Crystal; Symmetry; Method; Result; experiment
tetragonal Ca2CdAg; P4/mmm; LDA; electronic density of states near the Fermi level (within about 0.4 eV) 0.726 states/eV per atom; -
L12 FePd3; -; PBEsol; "electronic density of states near the Fermi level (within about 0.4 eV) 1.016 states/eV per atom; spin polarization near the Fermi level -50.21 %; maximum local spin moment 3.324 μ_B"; ordered moment 2.7 μB (Cu3Au type, for Fe)